First-principles data

r2SCAN meta-GGA run on C replacing O, with added F, close to the interface of the a-SiO2/a-InGaZnO4 heterostructure, model no. 2, 4.0 Å deep in a-InGaZnO4, measured from interface 1 (remark: one site in one model; includes a wider rearrangement of the stack; an unsure charge correction; not checked against measurements) finished: binding energy versus interstitial F 7.0 Å into amorphous InGaZnO4, positive if bound, p-type limit with EF at the a-InGaZnO4 VBM = 0.99 eV, binding energy (positive if bound) relative to interstitial F 7.0 Å into the amorphous InGaZnO4, Fermi level at mid-gap of amorphous InGaZnO4 = 1.53 eV, binding energy (positive if bound) relative to interstitial F 7.0 Å into the amorphous InGaZnO4, Fermi level at the CBM of amorphous InGaZnO4 = 1.53 eV